Calculations on a sheet of Zr2TiSnS8 with vdW-DF-C09 yield a CBM depth below vacuum of 5.61 eV.